Simulation summary

Within r2SCAN+rVV10, tetragonal AsCdIn4Rb2 in P4mm, #99 is found to have a maximum directional plasma frequency ω_p,max of 4.21 eV and a plasma frequency spread Δω_p (max − min) of 3.69 eV.
tetragonal strontium diazenide in I4/mmm, #139 was studied in anisotropic Eliashberg theory in PBEsol, where its critical temperature within the anisotropic Migdal–Eliashberg formalism equals 0.0 K.
triclinic Cu6I6S10W5 in P1, #1 was studied in r2SCAN+rVV10, where its magnetic moment per atom equals 0.0 μB per atom.
Rb3PdC2F in Amm2 was studied in r2SCAN+rVV10, where its E_form equals -0.8 eV atom⁻¹.